{"compound": "hcp Ru(0001) / 3 atomic planes of O-terminated rutile RuO2(100) / hcp Ru(0001) junction", "system": "bottom layer first, 12, 5 and 12 surface cells matched in that order, strain at most 3%, close-packed rows parallel", "method": "r²SCAN", "remark": "this method missed its lab check; an idealized interface; a layer is distorted or partly rebuilt; a lower structure may exist", "W_ad of the Ru(bottom)/RuO2 interface [J/m²]": 3.40}
{"compound": "N-terminated rock-salt TaN(111) / C54 TiSi2(001) junction", "system": "stacking order from bottom to top, 7:3 coincidence of surface cells, maximum strain 0.3%, 18° twist between close-packed rows of successive crystals, axes chosen so that a < b < c", "method": "RPBE", "remark": "the same calculation in r2SCAN missed its lab check; an idealized interface; a layer is distorted or partly rebuilt; counted to the lower form of the bare face", "interfacial work of adhesion between the TaN underlayer and the TiSi2 overlayer [J/m²]": 1.03}